DFT results

Compound, Symmetry, Case, Theory, Remark, Result
3C-SiC, F-43m, "Cu on Si's site, 3C polytype, charge -1, spin 1, about C3v symmetry, nucleus: Si with 4 C at 1.84 to 1.90 Å, 3.13 Å from the atom with the most spin, mean of 3 alike", r²SCAN on HSE06 geometries, -, local spin population from Voronoi analysis 0.001 electrons
HfZrO4, Pc, "Si on Hf's site next to Si on Hf's site, polar orthorhombic phase, Hf and Zr in alternate (001) planes, charge +1, spin 1/2, about C1 symmetry, nucleus: Si with 4 O at 1.64 to 1.67 Å, part of the defect, 2.88 Å from the atom with the most spin", DD-PBE0 on HSE06 geometries, "a lower, rearranged state exists", local spin population from Voronoi analysis -0.003 electrons
rutile tin dioxide, #136, "point defect Mo_Sn, charge +1, spin 1/2, about D2h symmetry, nucleus: Sn with 6 O at 2.05 to 2.10 Å, 3.21 Å from the atom with the most spin, mean of 2 alike", DD-PBE0 on HSE06 geometries, -, local spin population from Voronoi analysis 0.018 electrons
silicon (Si), -, "Bi_Si–C_Si center, charge 0, spin 1/2, about C3v symmetry, nucleus: C with 3 Si at 1.93 Å and 1 Bi at 2.60 Å, part of the defect and with the most spin", r²SCAN on HSE06 geometries, -, local spin population from Voronoi analysis 0.296 electrons
corundum (alumina), -, "La_Al–Si_Al center, charge 0, spin 1/2, about C1 symmetry, nucleus: O with 1 Si at 1.69 Å and 3 Al at 1.89 to 2.10 Å, 1.69 Å from the atom with the most spin", r²SCAN on HSE06 geometries, this charge is never the stable one, local spin population from Voronoi analysis 0.030 electrons
hafnium silicate (HfSiO₄), #141, "point defect Sb_Hf, charge -2, spin 1/2, about D2d symmetry, nucleus: Si with 4 O at 1.61 to 1.63 Å, 3.66 Å from the atom with the most spin, mean of 4 alike", DD-PBE0 on HSE06 geometries, this charge is never the stable one, local spin population from Voronoi analysis 0.000 electrons
monoclinic ZrO2, P21/c, "Os on Zr's site, charge +2, spin 1, about C1 symmetry, nucleus: Zr with 7 O at 2.04 to 2.27 Å, 3.46 Å from the atom with the most spin", DD-PBE0 on HSE06 geometries, -, local spin population from Voronoi analysis 0.004 electrons
monoclinic HfO2, P21/c, "Sc on Hf's site next to Ta on Hf's site, charge -1, spin 1/2, about C1 symmetry, nucleus: Hf with 7 O at 2.04 to 2.24 Å, 3.42 Å from the atom with the most spin", r²SCAN on HSE06 geometries, -, local spin population from Voronoi analysis 0.011 electrons
hexagonal La2O3, P-3m1, "Fe on La's site, charge +3, spin 2, about C1 symmetry, nucleus: La with 7 O at 2.32 to 2.79 Å, 3.44 Å from the atom with the most spin", DD-PBE0 on HSE06 geometries, "this charge is never the stable one; a lower, rearranged state exists", local spin population from Voronoi analysis 0.005 electrons
cubic yttrium oxide, #206, "Ge_Y–N_O center, charge +1, spin 1/2, on the Y site with 6 O at a mean 2.28 Å, about C1 symmetry, nucleus: N with 1 Ge at 1.86 Å and 3 Y at 2.54 to 2.64 Å, part of the defect and with the most spin", r²SCAN on HSE06 geometries, -, local spin population from Voronoi analysis 0.842 electrons
zinc-blende Si₀.₅Ge₀.₅, -, "Sn_Ge–V_Si center, an ordered alloy, charge 0, spin 1, about C3v symmetry, nucleus: Ge with 4 Si at 2.40 to 2.44 Å, 4.04 Å from the atom with the most spin, mean of 3 alike", HSE, the ground state is unsure; probably depends on the cell's size, local spin population from Voronoi analysis 0.020 electrons; local s-channel spin population (PAW-sphere projection) 0.002 electrons; net p-electron spin within the atom's projector augmented-wave sphere 0.012 electrons; d-projected spin magnetization within the atom's PAW sphere 0.001 electrons
aluminum nitride (AlN), -, "Y_Al–Nᵢ center, charge +1, spin 1, about C1 symmetry, nucleus: Y with 6 N at 2.14 to 2.64 Å, part of the defect, 2.31 Å from the atom with the most spin", PBEsol on HSE06 geometries, -, local spin population from Voronoi analysis 0.058 electrons